PBEsol predicts that Cu7Ga (space group Fm-3m) (on the lattice of Cu7Si) has an electron-phonon resistivity at 300 K of 3.4 μΩ·cm.

PBEsol predicts that NbRu3Si4 (space group R3) has a density of states within about 0.2 eV of the Fermi energy of 0.532 states/eV per atom, an isotropic shear modulus μ (Hill approximation) of 101.0 GPa, a Hill-averaged Young's modulus of 263.1 GPa, an elastic tensor component C11 of 370.5 GPa, an elastic tensor component C12 of 146.3 GPa and an elastic tensor component C13 of 137.2 GPa.

optPBE-vdW predicts that NbVAu2 (space group P4/mmm) ((110)-plane biaxial strain: +1.5%, cell clamped out of plane) has a lowest Γ-point phonon frequency excluding acoustic modes (imaginary reported as negative) of 62.49 cm-1.

PBEsol+D3 predicts that Cs2AgAuCd2Se4 (space group C2/m) has a conduction-band effective mass of 0.27 m_e.

SOGGA predicts that Ge2In2Te5 (space group P-3m1) (remark: doubtful: it includes the strain energy of another functional's geometry) has a ΔHf of -0.16 eV atom⁻¹.

vdW-DF-cx gives NbRuIr (space group P6_3/mmc) a calculated band gap Eg of 0.00 eV.

vdW-DF-cx gives Sb6GaP3As4 (space group R3m) (constrained to the In6GaP3As4 lattice) a density of states within about 0.4 eV of the Fermi energy of 0.453 states/eV per atom.

HSE06 predicts that Li2TiF6 (space group P-31m) ([0001]–[1-100] shear strain: +3.38%) has a calculated smallest direct gap of 6.968 eV.